Crystal, Symmetry, System, Theory, Remark, Result
polar orthorhombic (Pca21) Hf0.5Zr0.5O2 with Pr on 6.25% of the cation sites and compensating vacancies on 1.56% of the O sites, -, "stress-free, one quasi-random Hf15Zr15Pr2O63 cell, single domain, axis 1 the long one and 3 along the polarization as counted from fluorite", r2SCAN+rVV10, not checked against measurements, e33 -1.60 C/m2; e31 -1.56 C/m2; e32 -1.75 C/m2; e15 -0.26 C/m2; e24 0.64 C/m2
α-cristobalite SiO2(101) with 4.9 NH2 per nm², -, "etch step (*O)3SiF + HCl(g) → (*O)2SiClF + *OH (HCl breaking the Si-O back bond), 1.63 nm² cell", HSE06-D3(BJ)//r2SCAN+rVV10 with a ωB97M-V cluster correction, "not checked against measurements; a proton is already shared or passed in the adsorbed state; the surface is metastable, as it has a lower form", pre-reaction adsorption energy (negative = favorable) -0.58 eV
Ir(100) with adsorbed CH3CCH, -, -, optB88-vdW//rev-vdW-DF2, the same calculation in rev-vdW-DF2 missed its lab check on binding energies, Gibbs adsorption energy within the harmonic approximation at 200 °C and 10 Pa -2.22 eV; Gibbs adsorption energy within the harmonic approximation at 300 °C and 10 Pa -1.95 eV; Gibbs adsorption energy within the harmonic approximation at 400 °C and 10 Pa -1.68 eV
monoclinic hafnium oxide, P21/c, "La–C complex (LaHf–CO), charge +3, at a 3-fold site of O, C1 symmetry, local vibrational mode: the highest of 3, mainly a stretch of O-C", r²SCAN, -, KE(defect C)/KE(mode) 0.61; squared amplitude of the normalised mass-weighted eigenvector on one O atom at a distance of 1.30 Å from the defect C 0.34; squared amplitude of the normalised mass-weighted eigenvector on one O atom at a distance of 1.32 Å from the defect C 0.04
"initially bare Ge(100), with buckled dimers (p(2×2)), then modified (added HF: 1.6 per nm²)", -, "recoil ejection of GeF from the surface, kick along the outward normal to the group GeF as a whole, which has 3 Ge-Ge bonds to the surface and whose Ge lies 1.68 Å below the highest atom, 1.28 nm² cell at 0 K", PBEsol on r2SCAN geometries, the same calculation in r2SCAN missed its lab check on differences between elements' cohesive energies, single-point removal energy of neutral GeF with no geometry optimization 4.85 eV
hexagonal germanium dioxide, -, "Y-on-Ge substitution (YGe), charge state -1", r²SCAN, such values missed their lab check, "initial-state O 1s core-level binding energy shift relative to the pristine crystal, averaged over 2 atoms at 2.1 Å from the defect center (lower value of 2 inequivalent site types at that distance) -2.09 eV; average initial-state O 1s core-level shift (CLS, binding-energy scale) from pristine bulk for 2 atoms in the shell 2.1 Å from the defect center, higher in value of the shell's 2 environments -2.04 eV; O 1s binding-energy shift from the defect-free crystal in the initial-state approximation (average of 2 atoms 3.3 Å from the defect center) -0.36 eV; ΔE_B(Ge 2p) w.r.t. perfect bulk (initial-state approx., 1 atom, 3.3 Å from defect center) -1.01 eV; initial-state Ge 2p core-level binding energy shift relative to the pristine crystal, averaged over 2 atoms at 3.4 Å from the defect center (lower value of 2 inequivalent site types at that distance) -1.07 eV; Ge 2p BE shift vs. defect-free bulk in the initial-state approximation (single atom 3.4 Å from the defect centre, higher-valued of 2 environments at this distance) -1.02 eV"
wurtzite gallium nitride, -, "Zn–Be complex (ZnGa–BeGa), charge -1, spin 1/2, about C1 symmetry, nucleus: Be with 4 N at 1.80 to 1.83 Å, part of the defect, 1.81 Å from the atom with the most spin", HSE, -, isotropic part of the beryllium-9 hyperfine coupling tensor 3.96 MHz; axial hyperfine constant (A∥ − a_iso)/2 of the ⁹Be nucleus -0.98 MHz; ⁹Be quadrupole coupling constant 0.28 MHz; nuclear quadrupole coupling asymmetry η 0.42; spin density integrated over the atom's Voronoi cell -0.004 electrons; net s-electron spin within the atom's projector augmented-wave sphere -0.003 electrons
GaN (space group P6_3mc) doped with 6.1×10²⁰ cm⁻³ of Sb replacing 1.39% of the N atoms, -, "periodically repeated neutral dopants, lattice constants fixed at the undoped r2SCAN values, no SOC", r²SCAN, not checked against measurements, impurity potential seen by electrons 0.65 eV from E_C at a crystal momentum transfer of 0.40 Å⁻¹ (rms matrix element × V_cell) 49 eV Å³
"otherwise clean Si(001)-2×1, with its top layer of Ge", -, "gain peak (mostly the Ge-H stretch of GeH bonded to Ge and two Si) in the infrared difference spectrum (after less before, reacting groups only, field normal to the surface, 20 cm-1 line width) of the step SiH2* → SiH* + H* (bridging neighbouring atoms of two dimers in one row (Ge and Ge)), 2.4 nm² cell", r2SCAN+rVV10, the product may have lower forms, harmonic frequency 2061 cm-1
hafnium silicate, I41/amd, "Ti–B complex (TiHf–BSi), charge -1, C2v symmetry, local vibrational mode: the 2nd highest of 4, in a phonon gap", RPBE at r2SCAN's lattice, "its lab check passed, but had no case like this", harmonic vibrational frequency 833 cm-1
the aqueous cleavage of the Si-Ge bond of SiH2(OH)-GeH3 (a cluster model of SiGe) by F⁻, -, "3 further explicit waters, etchant at 1 mol/L, associative path", ωB97M-V/C-PCM//B3LYP-D4, "this method missed its lab check; rough, as its top isn't a saddle; ωB97M-V's barriers for Ge and SiGe are far above those from measured etch rates", Δ‡G at 25 °C (greatest increase from the reactants or any preceding local minimum) 29.9 kJ mol⁻¹; log10 of the Eyring rate constant per bond (s⁻¹) at 25 °C and 1 M etchant 7.5
bulk MnCl2, R-3m, etch reaction MnCl2(s) + CNCH3(g) → MnCl2(CNCH3)(g), HSE06-D3(BJ)//r2SCAN+rVV10, only r2SCAN+rVV10 has a lab check's verdict, ΔE_rxn per atom removed (overall reaction) 1.46 eV
amorphous indium gallium zinc oxide with an atomic ratio of In:Ga:Zn = 1:2:1, -, "Ga atom (bonded to 4 O; 3.78 Å from the defect) at an O vacancy (charge 0; the missing O was bonded to 2 In, 1 Ga and 1 Zn; nearest metals Zn at 1.7 Å, In at 2.1 Å, In at 2.1 Å, Ga at 2.5 Å and In at 3.3 Å)", LAK on r2SCAN geometries, such values missed their lab check; a learned potential made the glass, C_Q(⁷¹Ga) 13.2 MHz
O/Ta(110) with 3.3 O atoms nm⁻² adsorbed on the originally clean surface, -, "reaction H2O(g) → O(surface) + H2(g), periodic surface cell, 0.92 nm² in area", RPBE//r2SCAN+rVV10, r2SCAN+rVV10 missed its lab check, average ΔE of reaction over the coverage range from zero to the present coverage -2.29 eV
Al3InP4, P-43m, "Mo-on-Al substitution (MoAl), ordered alloy", r2SCAN with HSE06 band edges, -, zero-phonon energy for hole capture at a centre of charge 0 1.38 eV; Franck–Condon shift for hole capture at charge 0 0.21 eV; mean phonon energy of the q → q + 1 hole-capture transition with q = 0 38 meV; lower bound on the HR factor for hole capture at charge 0 5.4; classical activation energy for non-radiative capture of a hole by the defect with charge 0 1.66 eV; full width at half maximum of the emission band at room temperature for hole capture at charge 0 0.26 eV
gaseous Fe2(ptac)4(OEt)2, -, "of the crystal in space group P-1, Z = 1 (primitive cell)", rev-vdW-DF2, -, μ 0.00 D; average Fe–O bond length 2.018 angstrom
wurtzite AlN, P63mc, "Ti on Al's site next to Y on Al's site, in its lowest form at each charge", r²SCAN, not checked against measurements, transition level ε(0/-1) measured from the VBM 4.30 eV; pressure coefficient of the (0/-1) charge transition level with respect to the valence band edge 11 meV/GPa; pressure coefficient of the depth of the (0/-1) charge transition level below the conduction band edge 31 meV/GPa
Al(CH3CH(CH2)CH3)2Cl* → Al(CH3CH(CH2)CH3)2* + Cl* on the Al-terminated D0₂₃ ZrAl3(110) surface, -, -, harmonic transition-state theory on rev-vdW-DF2, this method missed its lab check on barriers, "200 °C forward rate constant, log10(k/s⁻¹) 11.6; 300 °C forward rate constant, log10(k/s⁻¹) 11.8; 400 °C forward rate constant, log10(k/s⁻¹) 12.0; log10 of the reverse rate constant in s⁻¹ at 300 °C, per site at unit coverages 10.1; log10 of the fraction of gas-phase collisions with the surface that lead to reaction at 300 °C 0.0"
"initially bare Au(111), after adsorbing 4.6 O per nm²", -, "reaction H2O(g) → O(surface) + H2(g), 0.87 nm² cell", rev-vdW-DF2//r2SCAN+rVV10, "r2SCAN+rVV10 missed its lab check; a rebuilt layer, which a real surface needn't reach", average ΔE of reaction over the coverage range from zero to the present coverage 2.34 eV
initially clean Cu(111) with 4.6 N atoms added per nm², -, "recoil ejection of CuN from the surface, whole CuN group kicked away from the surface along its normal, ligands shared with neighbours included, 8 Cu-Cu, 1 Cu-N and 3 N-Cu surface bonds, Cu 0.27 Å below the topmost atom, 0.66 nm² slab cell at 0 K, single trajectory, 8.228 eV recoil, fragment = kicked atoms and clinging ligands, less whatever has broken away", r2SCAN molecular dynamics, -, Δz_frag at t = 12.98 fs 0.57 angstrom; Δz_frag at t = 25.29 fs 1.06 angstrom; Δz_frag at t = 40.85 fs 1.56 angstrom; Δz_frag at t = 61.94 fs 2.05 angstrom; Δz_frag at t = 87.2 fs 2.55 angstrom; Δz_frag at t = 118.08 fs 3.03 angstrom
amorphous indium gallium zinc oxide with an atomic ratio of In:Ga:Zn = 3:2:1, -, "O atom (bonded to 2 In and 1 Ga; 3.96 Å from the defect) at an O vacancy holding one H (charge -1; as H on metal; the missing O was bonded to 1 In, 2 Ga and 1 Zn; nearest metals Ga at 1.8 Å, In at 1.9 Å, Ga at 2.3 Å, Zn at 2.3 Å and Ga at 3.5 Å)", r²SCAN, "such values missed their lab check; a learned potential made the glass; metals trap two of the electrons, and in HSE06 such forms are almost never as stable as charge +1", ¹⁷O quadrupolar coupling constant C_Q 1.94 MHz; asymmetry parameter of the nuclear quadrupole interaction 0.37
reaction NiCp2* + H* → Ni(Cp)* + CpH* on Al-terminated Ni2Al3(10-11), -, -, harmonic transition-state theory on rev-vdW-DF2, "this method missed its lab check on barriers; the path may rise further; only an estimate, as no saddle converged", "log10 of the forward rate constant in site⁻¹ s⁻¹ at 200 °C and unit coverages -5.9; log10 of the forward rate constant in site⁻¹ s⁻¹ at 300 °C and unit coverages -2.5; log10 of the forward rate constant in site⁻¹ s⁻¹ at 400 °C and unit coverages -0.2; log10 of the reverse rate constant in s⁻¹ at 300 °C, per site at unit coverages -27.3"
antipolar orthorhombic (Pbca) HfO2 with Ca on 6.25% of the cation sites and compensating vacancies on 3.12% of the O sites, -, "clamped to the polar phase's (001) plane at 0% biaxial strain, in its own lowest orientation, one quasi-random Hf30Ca2O62 cell", HSE06 on r2SCAN+rVV10 geometries, not checked against measurements, "highest occupied electronic level measured from that of the polar Pca2_1 film, with energies lined up at the anions -0.08 eV; CBO with respect to the polar Pca21 film, aligned at the anions 0.05 eV"
corundum (alumina), -, "Cu–N complex (Cu(i)–N(O)), charge +1, spin 1/2, about C1 symmetry, nucleus: O with 4 Al at 1.89 to 2.06 Å and 1 Cu at 2.03 Å, 2.03 Å from the atom with the most spin", HSE, -, oxygen-17 hyperfine interaction tensor eigenvalue closest to zero -13.0 MHz; ¹⁷O principal hyperfine coupling constant (middle by magnitude) -13.1 MHz; largest-magnitude principal value of the ¹⁷O hyperfine tensor -35.9 MHz; core-polarization contribution to the ¹⁷O isotropic hyperfine coupling constant 5.50 MHz
monoclinic zirconia, P21/c, "C–C complex (CO–CO), charge -1, spin 1/2, on the O site with 4 Zr at a mean 2.21 Å and the O site with 3 Zr at a mean 2.09 Å, about C1 symmetry, nucleus: Zr with 6 O at 2.03 to 2.51 Å and 1 C at 2.26 Å, 2.26 Å from the atom with the most spin", r2SCAN on HSE06 geometries, "hardly checked against measurements for such a metal; this charge is never the stable one; the orbital term is left out, and may be large; the isotropic part lacks core polarization; in a test radical the isotropic part was over 25% off the all-electron value", "b(⁹¹Zr) (axial hf coupling, A∥ = a + 2b) 3.28 MHz"
dititanium nitride, P42/mnm, "solute Ir atoms, rich limits from the elemental reference phases or the onset of spontaneous vacancy formation, neglecting secondary compound phases", r²SCAN, "not checked against measurements; a lower, disordered structure isn't counted; this route is in doubt", "equilibrium activation energy for diffusion by the interstitial mechanism, relative to its most stable site (Ti-rich limit) 2.11 eV; equilibrium activation energy for diffusion by the interstitial mechanism, relative to its most stable site (N-rich limit) 4.31 eV"
3C polytype of SiC (F-43m) with oxygen substituting for 6.25% of the silicon at a dopant density of 3.0×10²¹ cm⁻³, -, "neutral dopant superlattice, r2SCAN cell parameters of the undoped host, mm2 (C_2v) symmetry at the dopant, SOC excluded", LAK on r2SCAN geometries, not checked against measurements, proportion of the CBM wavefunction residing on O 2.3 %; energy of the minority-spin conduction band edge relative to the majority-spin edge -0.034 eV
AlTa2C, P63/mmc, "B at a vacancy trap on the Al sublattice, B with 4 Al and 6 Ta neighbors, incl. vacancy formation, μ_B from α-rhombohedral B, μ_Al from pure Al", r2SCAN+rVV10 on rescaled r2SCAN geometries, not checked against measurements, energy of solution ΔE_sol (ZPE not included) 2.57 eV
"Sr,W-codoped polar orthorhombic ZrO2 (Pca2₁) with 6.25% Sr and 6.25% W on the cation sites", -, "stress-free, single Zr28Sr2W2O64 special quasirandom structure, lowest-barrier path found without constraints for polarization reversal in 32 formula units", HSE06 on r2SCAN+rVV10 geometries, -, calculated bandgap (at the transition state) 4.10 eV
surface-fluorinated bixbyite In2O3(111) (3.4 F_br/nm²), -, "surface In atom (bonded to 5 O, and to O of the adsorbate; 1.6 Å below the adsorbate-free surface's top heavy atom) beside reacted acetylacetone (enol) (split into C5H7O2 (on In) and H (on O)), adsorbed at an areal density of 0.56/nm²", HSE06 ΔSCF on r2SCAN+rVV10 geometries, "its lab check passed, but had no case like this; its calibration, in a metal, may not carry over; other products may be lower", "In 3d5/2 BE (vs. E_vac of the adsorbate-free surface, one-point calibration to experiment) 450.02 eV"
aq. reaction producing SiF4 + Si(NH2)4 from HF + Si(NH2)3(NHSiF3), -, "1 mol dm⁻³ in pure water, undissociated forms, no explicit solvent", PBE0-D3(BJ)/SMD//B3LYP-D4, checked against only a few measurements; the continuum hydrates HF too weakly, ΔG_rxn at 25 °C -27.1 kJ mol⁻¹
IGZO, -, "O knock-on, layered Ga/Zn-ordered structure (b < a < c), PKA bonded to 2 Ga and 2 Zn, 182-atom supercell at 0 K, recoil along [0.08 1 0.03], 40° from aiming at a bonded neighbour, passing 0.6 Å from the O atom 3.2 Å ahead, one trajectory after a 17.2 eV recoil", r²SCAN, not checked against measurements, stored energy of the relaxed damage 5.82 eV